Relaxed structures from a DFT study of interstitial Ga near the interface of amorphous Al2O3 on amorphous InGaZn4O7

They can include metastable forms and reference structures, such as a clean host or a free molecule. Learned potentials proposed many of the starting structures, and made any amorphous part.

A periodic cell (Al104Ga23In22O310Zn88, charge +3), relaxed in HSE06:
547
Lattice="11 11 0 -11 11 0 0 0 25.5228" pbc="T T T"
Zn 3.566 4.342 0.033
Al -7.363 12.347 0.008
Al 3.629 12.355 0.033
Zn 3.587 15.401 0.047
Zn 0.566 1.329 0.207
O -2.425 7.737 0.152
Zn 0.581 12.374 0.192
O -5.483 14.864 0.175
O 5.536 14.895 0.164
O -2.406 18.786 0.189
Al -0.29 4.563 0.317
Al -0.288 15.612 0.348
Zn 2.224 7.015 0.41
Zn -0.474 7.865 0.403
Zn -5.889 8.62 0.381
Zn 5.111 8.655 0.38
Zn 2.261 17.986 0.359
Zn -0.453 18.925 0.445
Ga -4.344 11.487 0.502
Ga 6.656 11.512 0.508
O -3.973 9.72 0.561
O 7.015 9.742 0.577
In -3.413 5.812 0.657
In -3.384 16.85 0.693
O -7.78 8.86 0.758
O 3.216 8.854 0.773
O 3.01 5.593 1.372
O -4.963 7.191 1.425
O 6.028 7.216 1.417
Zn -2.372 13.299 1.405
Zn 8.624 13.308 1.42
O 3.015 16.627 1.425
O -7.063 12.88 1.662
O 3.969 12.867 1.69
O -0.56 1.556 1.818
O -0.553 12.571 1.819
O -3.221 3.998 2.054
O -0.104 4.458 2.093
O 0.899 7.578 2.067
In -3.232 8.445 2.101
In 7.758 8.461 2.119
O -4.129 12.357 2.101
O 6.883 12.375 2.11
O -3.213 14.978 2.058
O -0.113 15.498 2.128
O 0.89 18.614 2.099
Zn 4.474 6.514 2.348
In -5.259 14.196 2.262
In 5.727 14.203 2.266
Zn -6.519 6.524 2.386
O -2.289 6.593 2.54
Zn 1.388 5.668 2.555
Zn -8.604 8.905 2.599
Zn 2.38 8.911 2.615
Zn 1.388 16.711 2.578
O -2.346 17.584 2.556
Zn -0.293 10.907 2.769
Zn 10.704 10.892 2.772
O -1.447 9.358 2.931
O -9.315 10.692 3.012
O 1.685 10.696 3.029
Ga -7.932 11.971 3.031
Ga 3.071 11.973 3.046
O -1.45 20.346 2.955
Zn 0.34 2.787 3.159
Zn 0.344 13.804 3.161
O -6.121 15.875 3.286
O 4.878 15.874 3.313
Zn -0.502 7.682 3.503
Zn -0.484 18.694 3.543
In -2.062 4.831 3.64
O -7.19 7.919 3.619
O 3.81 7.908 3.594
O -4.027 9.579 3.621
O 6.972 9.594 3.636
In -2.049 15.819 3.64
O 2.184 2.441 3.796
O -6.598 11.021 3.835
O 4.406 11.015 3.843
O 2.188 13.45 3.798
Zn -4.687 11.64 3.855
Zn 6.317 11.647 3.857
O 1.975 5.454 4.426
Zn -5.685 8.931 4.441
Zn 5.299 8.938 4.421
O -5.457 13.544 4.354
O 5.555 13.541 4.36
O 1.968 16.471 4.455
In 3.462 3.848 4.614
Ga -2.35 10.007 4.579
Ga 8.654 10.001 4.6
In 3.441 14.863 4.637
O -0.793 3.399 4.676
O -0.778 14.406 4.691
Zn -5.242 5.717 4.841
O 0.943 8.395 4.829
O -0.723 11.161 4.771
O 10.288 11.16 4.766
Zn -5.222 16.707 4.81
O 0.943 19.395 4.872
O -1.025 6.312 5.016
Zn 2.62 7.306 5.045
O -1.034 17.322 5.019
Zn -9.938 10.346 5.086
Zn 1.052 10.352 5.101
Zn 2.627 18.318 5.081
O -3.413 5.023 5.285
O -3.409 16.003 5.28
O -3.326 11.414 5.355
O 7.687 11.422 5.354
O 6.362 7.362 5.532
O -4.653 7.369 5.559
In 0.395 4.835 5.712
Zn -6.746 11.451 5.727
Zn 4.256 11.458 5.732
In 0.391 15.838 5.742
O -2.07 8.627 5.768
O -2.07 19.637 5.81
Ga -2.875 6.871 5.902
Zn -1.587 12.522 5.949
Zn 9.41 12.529 5.918
Ga -2.864 17.856 5.894
O -6.35 15.639 6.063
O 4.641 15.638 6.09
O -5.902 9.736 6.196
O 5.103 9.734 6.186
O -8.607 11.194 6.203
O 2.394 11.215 6.203
In -4.55 14.21 6.182
In 6.439 14.226 6.178
In -0.239 7.962 6.55
In -0.237 18.953 6.589
O 1.787 3.572 6.66
O 1.793 14.576 6.688
O 3.246 7.723 6.817
Zn -4.362 10.796 6.916
Zn 6.637 10.801 6.9
O 3.242 18.722 6.861
Zn 1.501 1.648 6.997
O -5.634 12.45 7.018
O 5.37 12.455 7.024
Zn 1.498 12.653 7.03
O 8.175 13.439 7.146
Zn -5.698 8.124 7.228
Zn 5.302 8.105 7.185
O -2.82 13.442 7.159
O 0.555 6.168 7.396
Zn 2.749 9.58 7.436
O 0.551 17.161 7.426
Zn -8.256 9.578 7.463
O -0.309 1.447 7.587
O 0.748 9.412 7.563
O -0.31 12.451 7.617
O 0.75 20.396 7.61
O -2.294 6.91 7.73
O -2.287 17.876 7.724
Zn 4.687 5.123 7.936
Zn 4.666 16.108 7.98
Zn 2.313 6.797 8.199
O -4.758 15.035 8.193
O 6.244 15.036 8.2
Zn 2.306 17.799 8.255
Zn -1.308 2.843 8.507
Ga 1.957 3.821 8.503
O -5.419 6.759 8.543
O 5.601 6.76 8.513
O -4.228 9.663 8.475
O 6.789 9.697 8.468
Ga 1.951 14.829 8.538
Zn -6.771 12.176 8.567
Zn 4.215 12.178 8.567
Zn -1.31 13.85 8.564
Zn 0.031 10.811 8.66
Zn 0.035 21.826 8.65
Zn -3.714 5.658 8.774
Zn 6.964 13.325 8.76
Zn -4.023 13.357 8.812
Zn -3.691 16.618 8.806
Zn -0.775 5.748 8.881
O -7.186 10.303 8.936
O 3.828 10.296 8.902
O -8.46 13.11 8.883
O 2.549 13.12 8.92
Zn -0.756 16.717 8.962
O 3.106 5.118 9.071
In 8.318 8.496 9.084
O 3.1 16.114 9.126
In -2.679 8.508 9.164
O -2.22 4.477 9.255
O 0.385 4 9.407
O 0.384 15.009 9.445
O -2.223 15.466 9.363
O -1.488 10.107 9.742
O 9.484 10.112 9.707
O 2.366 7.727 9.836
O 5.679 12.401 9.923
O 2.39 18.707 9.904
O -5.349 12.417 9.951
Zn 5.699 10.245 10.081
Zn -5.308 10.25 10.102
O -2.454 13.041 10.097
O 8.575 13.044 10.108
O -0.593 7.082 10.273
O -9.874 10.967 10.292
O 1.167 10.963 10.279
O -0.539 18.122 10.281
O -3.47 7.072 10.433
Zn -5.481 7.29 10.404
Zn 5.542 7.28 10.372
O -3.462 18.107 10.402
In -8.165 9.606 10.697
In 2.847 9.615 10.662
Ga 8.533 11.346 10.796
Ga -2.44 11.368 10.831
In -8.867 12.679 10.949
Ga -2.613 3.742 10.959
Ga 1.053 7.284 10.988
In 2.134 12.696 10.994
Zn 3.514 5.114 11.088
Ga -2.605 14.682 11.117
Ga 1.096 18.247 11.086
O 4.759 8.842 11.207
Zn 3.442 16.112 11.213
Zn 0.351 4.402 11.328
O -6.243 8.855 11.257
Zn -0.197 9.994 11.431
O -3.839 10.406 11.387
O 7.138 10.425 11.411
Ga 5.387 13.448 11.387
Ga -5.648 13.48 11.406
O 6.616 14.848 11.395
O -4.427 14.881 11.394
Zn 0.38 15.395 11.411
Zn -0.269 20.877 11.353
O -7.361 14.198 11.481
O 3.706 14.189 11.54
Zn -2.022 17.947 11.711
O -1.445 4.884 11.82
Zn -2.035 6.928 11.78
O -7.549 11.317 11.824
O 3.492 11.315 11.793
O 4.928 6.137 11.921
O -6.095 6.155 11.95
O -1.428 15.937 11.864
O 1.699 5.759 11.97
O 1.186 8.778 12.038
O 1.692 16.765 12.085
O 1.185 19.807 12.06
O 0.663 2.63 12.179
O 9.739 11.349 12.208
O -1.24 11.398 12.214
O 0.696 13.639 12.169
O -1.623 8.594 12.741
O -1.595 19.634 12.662
Zn -4.61 5.282 12.769
Zn -4.564 16.288 12.799
Zn 4.773 7.878 12.931
O -2.569 13.635 12.904
Ga -0.851 1.873 13.047
Zn -6.272 7.872 12.989
Zn -3.253 9.614 13.033
Zn 7.743 9.571 13.029
O -2.467 2.773 13.125
O 5.621 12.61 13.131
Ga -0.847 12.965 13.136
O -5.46 12.686 13.18
Al 4.089 11.539 13.405
Al -6.97 11.591 13.432
O -3.042 6.156 13.618
O -3.039 17.224 13.632
Al 2.046 6.134 13.746
Zn 0.024 8.555 13.715
Zn 0.032 19.595 13.707
Zn -1.731 4.786 13.769
Zn -1.356 16.307 13.812
Zn 1.579 3.037 13.932
O 3.092 7.535 13.885
O 2.989 18.594 13.904
Zn 4.255 14.272 14.04
Al 2.017 17.099 14.05
O 6.329 8.338 14.089
O -4.63 8.361 14.104
Ga -3.913 13.416 14.126
Ga 7.041 13.385 14.145
O 3.141 12.671 14.241
O -7.988 12.761 14.175
Zn 1.521 13.707 14.152
Zn -6.711 14.259 14.161
O 2.689 15.445 14.247
O 2.743 4.601 14.33
O 4.207 10.002 14.331
O 6.15 15.058 14.341
O 0.236 17.709 14.283
O 0.506 6.766 14.381
O -6.79 10.066 14.379
O -0.468 14.773 14.403
O -4.863 15.068 14.402
O -0.235 4.036 14.525
O 0.114 12.289 14.492
O 7.202 10.625 14.622
O -3.82 10.717 14.597
O -0.166 1.499 14.723
O 1.258 9.683 14.798
O -9.771 9.797 14.822
Al -3.398 7.302 14.949
Al 2.842 8.938 14.912
Al -8.167 8.997 14.952
Al -3.486 18.304 14.975
Al 5.759 9.766 15.239
Al -5.198 9.791 15.253
Al 0.335 10.989 15.561
Al -10.701 11.054 15.631
O -1.847 7.665 15.849
O -3.193 12.914 15.769
O 7.694 12.852 15.81
Al -0.217 2.942 15.861
O -1.327 10.358 15.918
O -2.07 18.84 15.891
O 9.684 10.415 16.004
Al 8.07 11.145 16.022
Al -2.873 11.199 15.972
Al 5.874 15.841 16.03
O 4.307 16.683 16
O 1.852 17.021 16.035
Al 0.156 6.738 16.101
O 4.539 14.234 16.126
Al -0.252 14.768 16.117
Al -5.104 15.776 16.116
Al 0.229 17.693 16.094
O 4.289 5.634 16.184
O -4.297 6.471 16.172
O -6.481 14.219 16.238
Al 2.959 15.404 16.153
O -4.28 17.386 16.224
O 1.555 3.193 16.265
Al 2.961 4.413 16.252
O 1.474 14.245 16.274
O 5.294 11.171 16.549
O 1.769 5.916 16.583
O 3.142 8.402 16.577
O -7.859 8.47 16.586
O -5.696 11.182 16.623
O -0.881 16.427 16.612
O 6.202 8.868 16.695
O -4.511 8.974 16.693
O -3.625 4.263 16.952
Al -1.282 8.93 16.962
O -3.588 15.176 17.013
O 0.312 19.212 17.043
Al -1.318 19.937 16.988
O 0.728 0.793 17.094
O 0.363 8.285 17.051
O 0.861 11.507 17.081
Al 4.792 12.789 17.085
O -1.343 3.068 17.156
Al -6.159 12.788 17.223
O -0.65 5.654 17.251
O -1.155 13.876 17.27
Al 3.506 6.687 17.373
Al 3.464 17.468 17.39
Al 1.58 12.976 17.534
Al -3.013 13.524 17.522
Al 7.84 13.607 17.462
Al 1.671 2.086 17.646
Al -2.411 16.359 17.585
Al -2.367 5.311 17.673
O 7.678 10.864 17.732
O -3.232 11.103 17.733
Al 6.411 7.447 17.784
Al -4.589 7.463 17.752
Al 1.897 8.737 17.841
Al 1.901 19.645 17.841
O 3.255 12.534 17.936
O 3.068 15.706 17.941
Al 5.998 10.216 17.97
Al -4.862 10.273 17.99
Ga 0.977 5.036 18.134
O -7.723 12.553 18.085
O 2.88 4.482 18.221
O -4.793 13.361 18.231
O 6.113 13.382 18.174
O 5.004 6.546 18.45
O -6.014 6.597 18.41
O -3.261 6.571 18.561
O -3.218 17.602 18.569
O 2.385 18.185 18.614
O 0.757 3.159 18.741
O 2.445 7.276 18.675
O -1.539 9.438 18.651
O -1.502 20.412 18.688
O -8.833 10.079 18.786
O 2.236 10.077 18.877
O 1.079 13.924 18.935
O -5.015 8.831 19.046
O 8.694 12.82 18.952
Al -1.013 3.004 19.107
O 5.958 8.804 19.085
O -2.226 12.944 19.142
Al -0.792 14.085 19.135
O -1.778 15.606 19.125
O -1.964 4.504 19.247
Al 8.872 11.077 19.2
Al -2.034 11.173 19.247
O 5.081 11.141 19.334
Al -7.623 11.26 19.285
Al 3.329 11.4 19.291
O -5.858 11.155 19.367
Al 2.486 15.163 19.483
Al 5.684 14.099 19.712
Al -5.011 14.079 19.794
Al 2.899 4.206 19.974
O -4.611 4.688 20.049
O 1.051 5.477 19.975
Al -5.846 5.938 20.037
Al 5.328 5.985 20.086
Al -1.03 8.522 20.053
O 0.709 8.475 20.137
O 3.9 14.075 20.11
O -4.44 15.722 20.099
O 1.134 16.285 20.077
Al -0.969 19.523 20.094
Al -2.935 5.667 20.201
O 10.678 11.286 20.227
O -6.778 14.057 20.247
Al -2.749 16.647 20.184
O 0.757 19.439 20.164
O -0.332 11.286 20.263
Al 2.048 17.942 20.332
Al 2.007 7.163 20.373
Al -9.838 10.179 20.416
Al 1.163 10.209 20.439
O -1.691 7.003 20.45
O -1.642 18.021 20.488
Al -5.915 8.611 20.553
Al 5.062 8.673 20.595
O -3.189 10.758 20.559
O 7.757 10.811 20.571
O 3.557 16.573 20.625
O 3.728 5.613 20.694
O -8.524 11.392 20.784
O 2.433 11.469 20.817
O -0.508 3 20.898
O -7.649 8.321 20.946
Al -4.82 11.286 20.9
Al 6.111 11.362 20.871
O 3.331 8.368 21.008
O -0.461 14.045 20.971
O 5.887 13.079 21.136
O -5.099 7.123 21.15
O 5.902 7.206 21.221
O -4.817 13.034 21.211
Al 0.468 4.404 21.303
Al 0.586 15.371 21.446
Al -0.236 1.417 21.66
O 2.161 3.888 21.684
O -1.444 9.178 21.653
O -5.649 9.93 21.663
O 5.301 10.013 21.674
Al -0.247 12.448 21.694
O -1.462 20.215 21.658
Al -6.405 13.556 21.939
Al 4.239 13.635 21.86
O -2.647 5.577 22.04
O 1.872 6.656 22.103
O 2.202 14.763 22.056
O -2.588 16.568 22.051
O 1.855 17.647 22.132
Al -1.956 7.31 22.186
Al -2.551 10.468 22.245
Al 8.419 10.503 22.239
Al -1.943 18.314 22.218
O 0.954 10.095 22.363
O -10.079 10.178 22.369
Al 3.345 5.365 22.513
O -1.754 12.121 22.531
O 9.267 12.138 22.537
Al 3.301 16.332 22.506
Al -8.6 11.338 22.569
Al 2.349 11.339 22.611
Al -7.986 8.059 22.725
O -6.929 12.1 22.728
O 1.156 1.712 22.827
Al 3.024 8.084 22.784
O 3.964 12.153 22.794
O 4.722 15.081 22.816
O -0.215 4.803 22.892
O -6.233 15.068 22.856
O 7.667 7.949 23.04
O -3.355 7.961 22.987
O -4.127 11.275 23.006
O 6.856 11.345 22.989
O 1.068 12.634 22.958
O -0.187 15.832 22.98
O -6.754 6.821 23.124
Al -4.994 7.204 23.068
Al 6.014 7.238 23.118
O 4.247 6.824 23.179
Al -2.052 4.593 23.335
O -0.533 7.476 23.252
O -0.526 18.524 23.273
Al -0.353 9.294 23.378
O -7.726 9.846 23.444
Al -5.892 10.507 23.392
Al 5.083 10.585 23.397
O -3.417 14.388 23.425
O 7.565 14.383 23.389
Al -2.012 15.595 23.365
Al -0.371 20.341 23.384
O 3.267 9.846 23.495
Al -3.089 12.654 23.545
Al 0.846 6.34 23.62
Al 7.922 12.67 23.556
Al 1.64 3.255 23.729
Al 0.848 17.377 23.657
Al 1.658 14.292 23.786
O 2.267 5.001 23.948
O -1.994 9.929 23.904
O 8.981 9.973 23.906
Al 6.05 15.217 23.997
O -5.235 8.84 24.095
O 5.767 8.881 24.089
Al -4.909 15.238 24.058
O 2.303 16.111 24.087
O -4.437 5.875 24.203
O 1.972 7.833 24.215
O -4.435 16.898 24.247
O 1.975 18.879 24.2
Al -3.279 8.884 24.55
Al 7.729 8.911 24.575
O -7.949 13.718 24.669
O 3.024 13.75 24.77
Al -8.858 9.574 24.977
Al 2.136 9.572 25.008
O 0.414 3.145 25.062
O -1.899 4.736 25.108
O 0.329 9.495 25.08
O -5.939 11.393 25.074
O 5.061 11.419 25.086
O 0.409 14.194 25.106
O -1.9 15.764 25.139
O 0.325 20.547 25.084
O -2.981 12.466 25.266
O 8.027 12.485 25.276
O 0.388 6.113 25.38
O -8.815 11.337 25.421
O 0.371 17.176 25.422
O 2.18 11.329 25.478
